Calculated properties

crystal	system	theory	remark	Fermi level above the 4H-SiC VBM at which charge states +1 and 0 have equal formation energy [eV]
C interstitial near the SiO2/4H-SiC(11-20) interface	0.7 Å deep in the 4H-SiC at interface 2, +2 charge state bonded to 1 C + 3 Si, -2 charge state bonded to 1 C + 3 Si	r²SCAN	one site in one model; includes a wider rearrangement of the stack; the defect moves or rebonds away from this site; its depth differs with its charge; the same calculation in HSE06 missed its lab check	0.94